r2SCAN-D4//ωB97X-D3(BJ) run on appearance of Br⁺ from gaseous GeFBr under electron impact (co-products: GeF + 2 e⁻) (remark: not checked against measurements) finished: thermochemical threshold at 0 K = 15.52 eV
ωB97M-V//ωB97X-D3(BJ) run on dissociative electron attachment to gas-phase Ru(OH) giving OH⁻ and Ru (remark: not checked against measurements; an atom's spin-orbit lowering may be too small) finished: thermochemical threshold at 0 K = 1.75 eV
r2SCAN-D4//ωB97X-D3(BJ) run on the gas-phase dissociative ionization e⁻ + BH3(PMe3) → BH2(PMe3) + H⁺ + 2 e⁻ (remark: not checked against measurements) finished: thermochemical threshold at 0 K = 17.35 eV
B2GP-PLYP-D3(BJ)//ωB97X-D3(BJ) run on the gas-phase dissociative ionization e⁻ + TiCp(NH2) → TiCp⁺ + NH2 + 2 e⁻ (remark: not checked against measurements) finished: thermochemical threshold at 0 K = 9.77 eV
CCSD(T)//ωB97X-D3(BJ) run on gas-phase dissociative electron attachment e⁻ + BCl(OEt) → B(OEt) + Cl⁻ (remark: not checked against measurements) finished: thermochemical threshold at 0 K = -0.48 eV
r2SCAN-D4//ωB97X-D3(BJ) run on gas-phase dissociative electron attachment e⁻ + GeH2(NMe2)2 → GeH(NMe2)2 + H⁻ (remark: not checked against measurements) finished: thermochemical threshold at 0 K = 2.52 eV
CCSD(T)//ωB97X-D3(BJ) run on gas-phase dissociative ionization e⁻ + AsH2(vinyl) → AsH(vinyl) + H⁺ + 2 e⁻ (remark: not checked against measurements) finished: thermochemical threshold at 0 K = 16.57 eV
r2SCAN-D4//ωB97X-D3(BJ) run on gas-phase dissociative electron attachment e⁻ + AlH(OMe) → Al(OMe) + H⁻ (remark: not checked against measurements) finished: thermochemical threshold at 0 K = 0.98 eV
r2SCAN-D4//ωB97X-D3(BJ) run on the gas-phase dissociative electron attachment e⁻ + 1,3-C4H6 → CH2CHCHCH⁻ + H, parent molecule: 1,3-butadiene (remark: not checked against measurements) finished: thermochemical threshold at 0 K = 3.61 eV
CCSD(T)//ωB97X-D3(BJ) run on appearance of Cl⁺ from gaseous Mg(CF3)Cl under electron impact (co-products: Mg(CF3) + 2 e⁻) (remark: not checked against measurements) finished: thermochemical threshold at 0 K = 17.65 eV
ωB97M-V//ωB97X-D3(BJ) run on appearance of Br⁺ from gaseous SiHBr3 under electron impact (co-products: SiHBr2 + 2 e⁻) (remark: not checked against measurements) finished: thermochemical threshold at 0 K = 15.57 eV
PBE0-D3(BJ)//ωB97X-D3(BJ) run on the gas-phase dissociative ionization e⁻ + In(OAc) → In + OAc⁺ (rearranged) + 2 e⁻ (remark: not checked against measurements) finished: thermochemical threshold at 0 K = 12.04 eV
CCSD(T)//ωB97X-D3(BJ) run on gas-phase dissociative electron attachment e⁻ + CH2NH2 → CH2=NH + H⁻, parent molecule: aminomethyl radical (remark: not checked against measurements) finished: thermochemical threshold at 0 K = 0.82 eV
B2GP-PLYP-D3(BJ)//ωB97X-D3(BJ) run on dissociative electron capture by gaseous SiH2BrI to give SiH2Br⁻ and atomic iodine (remark: not checked against measurements) finished: thermochemical threshold at 0 K = 1.21 eV
B2GP-PLYP-D3(BJ)//ωB97X-D3(BJ) run on gas-phase dissociative electron attachment e⁻ + ZrEtCl → ZrCl⁻ + C2H5 (remark: not checked against measurements; a ground state's spin is unsure; spin-contaminated) finished: thermochemical threshold at 0 K = 1.94 eV
ωB97M-V//ωB97X-D3(BJ) run on gas-phase dissociative electron attachment e⁻ + AlMe2(OtBu) → AlMe2⁻ + OtBu (remark: not checked against measurements) finished: thermochemical threshold at 0 K = 4.23 eV